Crystal & Space group & System & Method & Remark & Result \\
\hline
Cu & Fm-3m & cleavage through a sheet of Mo on Cu sites in the (100) plane, 3.92 Mo per nm² or 1 per 4 primitive cells of the plane, neutral cell, cut between atomic planes 1.79 Å apart & r²SCAN+rVV10 on r²SCAN geometries & not checked against measurements & ideal work of separation to form two relaxed surfaces 4.26 J m⁻² \\
isolated Al adatom at the B-type step (triangular microfacet) on Mg(0001) & - & - & r²SCAN+rVV10 & the adatom is metastable, as it's lower once it enters or rearranges the surface & energy change for attachment to the step from the lower terrace, relative to the terrace site -1.020 eV \\
upward diffusion of subsurface carbon at the Si/Ti-terminated (210) facet of TiSi & - & axes b < c < a, 1.0 C atoms/nm², from its most stable site up to 2.15 Å deep to that on the surface & r²SCAN+rVV10 on rescaled rev-vdW-DF2 geometries & not checked against measurements; a host atom moved far off its site & overall activation energy (no ZPE) 0.88 eV \\
4H-SiC & P63mc & Nb on Si's site, 4H polytype, charge 0, spin 1/2, on the quasi-cubic site of Si, about C1 symmetry, nucleus: Si with 4 C at 1.86 to 1.90 Å, 3.22 Å from the atom with the most spin & PBEsol on HSE06 geometries & not fully relaxed; the isotropic part lacks core polarization & isotropic part of the ²⁹Si hyperfine tensor -36.1 MHz; anisotropic HF interaction constant b for ²⁹Si (defined by A∥ = a + 2b) -1.37 MHz \\
OsAl & Pm$\bar{3}$m, No. 221 & $\mathrm{In_{Al}}$ defect, rich limits set by the pure elements or spontaneous vacancies, ignoring other compounds & RPBE on r²SCAN geometries & not checked against measurements & solution energy of In under Os-rich conditions, relative to bulk In 1.92 eV; solution energy of In under Al-rich conditions, relative to bulk In 2.65 eV \\
HfZrO4 & Pc & F on O's site next to N on O's site, polar orthorhombic phase, Hf and Zr in alternate (001) planes, charge +1, spin 1/2, on the O site with 1 Hf and 2 Zr at a mean 2.11 Å and the O site with 2 Hf and 1 Zr at a mean 2.11 Å, about C1 symmetry, nucleus: N with 2 Hf at 2.11 to 2.17 Å and 1 Zr at 2.22 Å, part of the defect and with the most spin & DD-PBE0 on HSE06 geometries & this charge is never the stable one & ¹⁴N Fermi contact hyperfine constant 18.2 MHz; axial part b of the ¹⁴N hyperfine interaction (A∥ = a$_{iso}$ + 2b) 36.9 MHz; quadrupolar coupling constant C$_Q$ for nitrogen-14 5.88 MHz; Voronoi spin population of the atom 0.835 electrons \\
amorphous In-Ga-Zn oxide (In:Ga:Zn = 2:3:1) & - & In atom (neighbours O at 2.09, 2.13, 2.16 and 2.45 Å; H at 1.74 Å; nearest metal Zn at 3.29 Å; 1.74 Å from the defect) at interstitial H (charge -1; as H on metal; nearest metals In at 1.7 Å, Zn at 2.7 Å, Zn at 2.9 Å, Ga at 3.3 Å and Ga at 3.8 Å) & HSE06 ΔSCF on r²SCAN geometries & not checked against measurements; a learned potential made the glass; usually not the lowest form at this charge; includes a lasting rearrangement of the glass; without the cell's charged background, about 0.2 eV higher per unit of positive charge & indium 3d core-level binding energy minus its mean value in the film without defects -0.14 eV \\
the gas-phase abstraction Ru(C2H5)Cp(CO)2 + O → Ru(C2H4)Cp(CO)2 + OH & - & - & transition-state theory with Eckart tunneling on ωB97M-V//ωB97X-D3(BJ) & not checked against measurements & high-pressure-limit log₁₀(reaction efficiency per collision) at 100 °C -3.8; high-pressure-limit log₁₀(reaction efficiency per collision) at 200 °C -3.7; high-pressure-limit log₁₀(reaction efficiency per collision) at 300 °C -3.6; high-pressure-limit log₁₀(reaction efficiency per collision) at 400 °C -3.5 \\
Ge(111), with one H on each top Ge atom & - & etch step (*Ge)SiH3 + HF(g) → *GeH + SiH3F(g) (HF breaking the last Si-Ge back bond), 1.25 nm² cell & r²SCAN+rVV10 & its k-points omit Γ, so the gap may be too wide & slab HOMO energy vs. vacuum before the reaction step -4.67 eV; pre-reaction lowest unoccupied energy level of the slab with respect to vacuum -3.19 eV; highest occupied orbital energy ε$_{HOMO}$ of the slab relative to E$_{vac}$ (post-step, any volatile product removed) -4.69 eV \\
aqueous-phase Si–H bond breaking induced by the NH$_2$O⁻ ion in the Si native-oxide model cluster Si(OSiH$_3$)(SiH$_3$)$_2$–H & - & 3 further explicit waters, etchant at 1 mol/L, associative path & ωB97M-V/SMD//B3LYP-D4 & this method missed its lab check & ΔG‡ at 25 °C (maximum rise in G from the reactants or any prior minimum) 72.9 kJ mol⁻¹; log10 of the Eyring rate constant per bond (s⁻¹) at 25 °C and 1 M etchant 0.0; Eyring log(k$_2$/M⁻¹ s⁻¹) per bond at 25 °C and infinite dilution 4.7 \\
the reaction MoO2Cl2* → MoO2Cl* + Cl* on Mo(110) precovered with 3.6 CH3 per nm² & - & 1.12 nm² cell & rev-vdW-DF2 & this method missed its lab check on clean surfaces' barriers & E$_{TS}$ − E$_{IS}$, with the adsorbed reactant as initial state 0.50 eV \\
adsorbed atomic N on an unpassivated amorphous HfO$_2$ surface & - & coverage 0.84 per nm² & rev-vdW-DF2//r²SCAN+rVV10 & not checked against measurements; one small patch, and a learned potential made the glass; a bond of the surface opens & adsorption energy (negative if bound) -2.30 eV; adsorption energy with respect to 1/2 N$_2$(g) 2.86 eV \\
zincite (ZnO) & - & ($\mathrm{S_{O}}$–$\mathrm{V_{Zn}}$) defect complex, charge 0, Cs symmetry, local vibrational mode: the highest of 4 found about its light atoms, mainly a stretch of O-S & DFT-r2SCAN & its lab check passed, but had no case like this; may lie within the host's longitudinal optical band & Δω$_{harm}$ (³²S → ³⁴S, defect S atom) -3.6 cm⁻¹ \\
amorphous Ga-Zn mixed oxide with a molar Ga-to-Zn ratio of 1:1 & - & O atom (of a hydroxyl; neighbours Ga at 1.93 Å (which has 5 O), Zn at 2.02 Å (5 O), Zn at 2.14 Å (4 O); H at 0.983 Å; 0.98 Å from the defect) at interstitial H (charge +1; as a hydroxyl; nearest metals Zn at 2.3 Å, Ga at 2.6 Å, Ga at 2.6 Å, Zn at 2.6 Å and Zn at 2.7 Å), 1 eV broadening, energy scale calibrated to ZnO's measured peak & r²SCAN with half a core hole & such values missed their lab check; a learned potential made the glass & O K-edge onset energy (σ = 0.25 Mb) 534.28 eV; E$_{centroid}$ (O K-edge XAS, 528–548 eV) 540.72 eV; O K-edge XAS peak position (1st of 2 peaks) 536.8 eV; position of the 2nd of 2 oxygen K-edge absorption peaks 541.2 eV \\
amorphous phase of In-Ga-Zn-O with 4:2:3 cation stoichiometry & - & O atom (bonded to 3 In and 1 Zn; 3.39 Å from the defect) at an O vacancy with one H 3.5 Å away (charge -1; as H on metal; the missing O was bonded to 3 In and 1 Zn; the metals nearest to the vacant site are In at 1.9 Å, In at 2.2 Å, In at 2.2 Å, In at 2.4 Å and Zn at 2.9 Å) & LAK on r²SCAN geometries & such values missed their lab check; a learned potential made the glass; it may ionize in a larger cell; metals trap two of the electrons, and in HSE06 such forms are almost never as stable as charge +1 & C_Q(¹⁷O) 0.76 MHz \\
α-quartz SiO2 & P3221 & Tc on Si's site, charge +1, spin 1, about C2 symmetry, nucleus: O with 1 Si at 1.67 Å and 1 Tc at 1.80 Å, 1.8 Å from the atom with the most spin, mean of 2 alike & DFT-HSE06 & - & isotropic hyperfine parameter a for ¹⁷O -7.12 MHz; anisotropic ¹⁷O hyperfine coupling constant b (A∥ = a + 2b) 7.28 MHz; ¹⁷O C$_Q$ -5.47 MHz; asymmetry of the EFG tensor 0.20; Voronoi spin population of the atom 0.152 electrons; atomic s spin population ρ$_s$ (PAW sphere) 0.002 electrons \\
AlN(0001) with H$_2$O adsorbed on a quarter of the first-layer Al atoms and OH on all the others & - & O atom (in a molecule with no bond to the surface; bonded to 3 H; donating 3 H bonds to O) of intact adsorbed H2O, coverage 1.00 per nm² & HSE06 ΔSCF on r²SCAN+rVV10 geometries & its lab check passed, but had no case like this; the slab has an unscreened polarization field; the surface is metastable, as it has a lower form; the slab's own field lowers the top's lines by roughly 0.55 eV against the substrate's & O 1s binding energy (referenced to the vacuum level of the adsorbate-free surface, calibrated to one measured line) 538.18 eV \\
IrSi & Pnma & Pt on Si's site & RPBE on r²SCAN geometries & not checked against measurements & defect formation energy of dissolved Pt, chemical potentials fixed by bulk Pt and bulk Si 2.78 eV \\
interstitial Ga near the interface of amorphous Al2O3 on amorphous InGa3Zn2O8 & - & 6.7 Å into the amorphous InGa3Zn2O8 from interface 1, bonded to 5 O at charge +3, Fermi level at the VBM of amorphous InGa3Zn2O8, against α-Ga & DFT-HSE06 & one site in one model; includes a wider rearrangement of the stack; the defect moves or rebonds away from this site; not converged with the cell's size; a hybrid's energy for a metal is a doubtful reference; not checked against measurements & E^f (q = +3) -8.40 eV \\
β-ZrF$_4$ (100) facet & - & ligand transfer F* + B(CH3)3 → CH3* + BF(CH3)2, which hands CH3 to a top Zr atom (originally bonded to 6 F), 1.54 nm² cell & r²SCAN+rVV10 & - & ΔE$_{ZPE}$ for the barrier measured from the adsorbed state 0.02 eV; zero-point energy correction to the transition-state energy, relative to the separated reactants 0.07 eV; ZPE contribution to the adsorption energy of the unreacted adsorbed state 0.05 eV; difference in zero-point vibrational energy between the separated products and the separated reactants -0.04 eV \\
single Sb impurity in organosilicate low-k glass (SiCOH) with one methyl group for each three Si & - & charge -1, Fermi level at mid-gap, mean over cells' lowest sites & DFT-r2SCAN & not checked against measurements; the glass is a bond-switching model & incorporation energy with respect to bulk Sb 3.74 eV; solution energy (atomic Sb reference) 1.20 eV \\
monoclinic ZrO$_2$ & - & ($\mathrm{Al_{Zr}}$–$\mathrm{Al_{Zr}}$) defect complex, charge -1, spin 1/2, about C1 symmetry, nucleus: Al with 4 O at 1.84 to 1.88 Å, part of the defect, 2.65 Å from the atom with the most spin & DD-PBE0 on HSE06 geometries & this charge is never the stable one & aluminum-27 nuclear quadrupole coupling eQV_zz/h 10.1 MHz; Voronoi spin population of the atom -0.006 electrons \\
aqueous-phase scission of the tin–oxygen bond in Sn(OH)$_2$F-OSn(OH)$_3$ (a molecular model for SnO$_2$) by the HF$_2$⁻ ion & - & 3 further explicit waters, etchant at 1 mol/L, a path on which the metal first binds the new group & ωB97M-V/SMD//B3LYP-D4 & this method missed its lab check; includes the metal's uptake of water; the metal may hold too few waters; forms with a further bridge, which can be much lower, were left out & ΔE$_{el}$(separated reactants → reactant complex) -184.0 kJ mol⁻¹; ΔE$_{el}$(separated reactants → TS1, Sn–F formation + H transfer) -166.0 kJ mol⁻¹; electronic energy change from the separated reactants to the first intermediate (metal bearing a new group other than water, bond still intact) -224.7 kJ mol⁻¹; E$_{el}$(TS2) − E$_{el}$(separated reactants) for Sn-F bond formation and H transfer -179.7 kJ mol⁻¹; electronic energy ΔE of intermediate 2 measured from the isolated reactants, with the bond retained and a new non-aqua ligand on the metal -262.6 kJ mol⁻¹; electronic energy of the third transition state relative to the separated reactants (Sn-O forms and Sn-O breaks) -186.0 kJ/mol \\
unfunctionalized ZrN(100) & - & ordered monolayer of the thiol C18H38S (R-SH → RS* + ½ H2, R = octadecyl) & rev-vdW-DF2 & not checked against measurements; a small difference, which magnifies errors & reaction energy per additional molecule as coverage goes from 3.18 to 3.82 nm⁻² (negative if favourable) -3.8 eV; reaction energy per additional molecule as coverage goes from 3.82 to 4.77 nm⁻² (negative if favourable) -2.8 eV \\